Calculated properties

Within LAK on r2SCAN geometries, an In atom (bonded to 5 O; to 4 O without the defect; 3.86 Å from the defect) at an O vacancy (charge 0; the missing O was bonded to 4 In; nearest metals In at 1.8 Å, In at 2.0 Å, In at 2.4 Å, In at 2.7 Å and In at 3.6 Å) in In-Ga-Zn oxide (amorphous, 4:1:1 metal atomic ratio) (remark: such values missed their lab check, which had only other elements; a learned potential made the glass; it may ionize in a larger cell) is found to have a quadrupole coupling C_Q of ¹¹⁵In of 165 MHz.

An ordered monolayer of the phosphonic acid C8H19O3P (R-PO(OH)2 → RPO3H* + H*, R = octyl, H* on a surface anion) on Al2O3(1-102) (α phase, clean surface) was studied in BEEF-vdW on rev-vdW-DF2 geometries (remark: this kind of calculation missed its lab check; at one density or more, protons moved, so the layer isn't quite the equation's product), where its packing density with the lowest energy per molecule (out of 2.74 and 4.11) equals 2.74 molecules/nm².

Sc migration by the vacancy mechanism in OsAl (Pm-3m) (on Al's site, paired with a vacancy of Al, rich limits set by the pure elements or spontaneous vacancies, ignoring other compounds) was studied in PBEsol on r2SCAN geometries (remark: the same calculation in r2SCAN missed its lab check; an upper bound; diffusion in real samples may be far faster), where its activation energy of diffusion with equilibrium vacancies (Os-rich) equals 6.13 eV and its activation energy of diffusion with equilibrium vacancies (Al-rich) equals 6.84 eV.

Ti36Al54O10 with an amorphous structure (quenched from the melt) was studied in DFT (PBEsol) (remark: a learned potential made the glass), where its density equals 3.59 g/cm³.

Within rev-vdW-DF2, a bilayer of PtSSe (Se-Pt-S from the bottom) on H-MoTe2 sliding from AbA BcA to AbA CaB stacking (sites lettered from the bottom, anions in capitals, strained to a common lattice) (remark: not checked against measurements; sensitive to the choice of valence shells) is found to have an interlayer binding energy (in AbA BcA stacking) of 21.23 meV/Å², a sliding barrier (out of AbA BcA stacking) of 23.68 meV per unit cell, a sliding barrier per area (out of AbA BcA stacking) of 2.142 meV/Å², a sliding barrier (out of AbA CaB stacking) of 20.68 meV per unit cell and a peak interlayer shear stress (out of AbA BcA stacking) of 528 MPa.

Interstitial H in 2H-MoS2 (P63/mmc) (net spin 1 μB at charge 0 and 0 μB at charge -1) was studied in HSE06 + one-dimensional multiphonon theory (remark: from an extrapolated curve; such values missed their lab check badly, and real capture can be far faster), where its direct multiphonon capture cross-section at 300 K (electron capture at charge 0) equals 6e-16 cm², its direct multiphonon capture cross-section at 150 K (electron capture at charge 0) equals 9.6e-16 cm², its direct multiphonon capture cross-section at 450 K (electron capture at charge 0) equals 4.3e-16 cm², its direct multiphonon capture coefficient at 300 K (electron capture at charge 0) equals 5.2e-09 cm³/s and its activation energy of the capture cross-section near 300 K (electron capture at charge 0) equals -0.02 eV.

the gas-phase dissociative ionization e⁻ + V(NtBu)F3 → VF3⁺ + NtBu + 2 e⁻ was studied in B2GP-PLYP-D3(BJ)//ωB97X-D3(BJ) (remark: not checked against measurements; the double hybrid and the other functionals disagree), where its thermochemical threshold energy at 0 K equals 14.76 eV.

Within HSE06 on r2SCAN+rVV10 geometries, titanium-doped wurtzite ZnO (4.17% of the cation sites) with 4.17% compensating cation vacancies (zero stress, one Zn44Ti2O48 special quasirandom structure (SQS)) (remark: this method missed its lab check) is found to have a computed band gap (counting any defect levels) of 2.5 eV.

Within DFT (PBEsol), diffusion of the interstitial H along the Σ11 (113)[1-10] symmetric tilt grain boundary in L12 Al3Sc (remark: not checked against measurements) is found to have a migration barrier (along [1-10]) of 0.61 eV, a migration barrier (along [33-2]) of 0.76 eV, a migration barrier in the easiest direction minus the bulk's of 0.41 eV and a migration barrier in the easiest direction minus the bulk's, plus the segregation energy of -0.28 eV.

An F atom (bonded to 2 Hf of the surface) of reacted NF3 (split into NO (with O from the slab, with no bond to the surface) and 3 × F (on Hf)) on fluorinated (001) surface of monoclinic HfO2 with a bridging F coverage of 7.6 nm⁻² (adsorbate coverage of 0.95 per nm²) was studied in r2SCAN ΔSCF on r2SCAN+rVV10 geometries (remark: not checked against measurements; one of several forms of this termination; the surface is metastable, as it has a lower form; other products may be lower), where its core-level F 1s binding-energy shift (relative to F bonded to N in gaseous NF3) equals -2.79 eV, its initial-state part of the F 1s shift (relative to F bonded to N in gaseous NF3) equals -1.02 eV and its final-state (screening) part of the F 1s shift (relative to F bonded to N in gaseous NF3) equals -1.77 eV.

Within B3LYP-D4/C-PCM with no outer waters, the aqueous species TaO(C9H6NO)(OH)3⁻ (distorted octahedral, singlet, ligand bound by 1 phenolic O and 1 ring N; ligand, in any protonation state: 8-hydroxyquinolinate) is found to have a O-H bond length of the most positive H of 0.967 Å, a zero-point energy of 448.6 kJ/mol and a coordination number of Ta of 6.

Within r2SCAN with half a core hole, an O atom (neighbours Ga at 1.95 Å (which has 5 O), Ga at 2.10 Å (5 O), In at 2.14 Å (5 O), In at 2.17 Å (6 O); 2.45 Å from the defect) at an O vacancy (charge 0; the missing O was bonded to 1 In, 2 Ga and 1 Zn; nearest metals Ga at 1.5 Å, Zn at 1.7 Å, Ga at 2.3 Å, In at 2.3 Å and Ga at 3.5 Å) in In-Ga-Zn oxide (amorphous, 1:4:1 metal atomic ratio) (remark: such values missed their lab check; a learned potential made the glass) is found to have a shift of the onset of the O K-edge absorption (relative to the same atom without the defect) of -0.11 eV and a shift of the centroid of the O K-edge absorption (relative to the same atom without the defect) of -0.24 eV.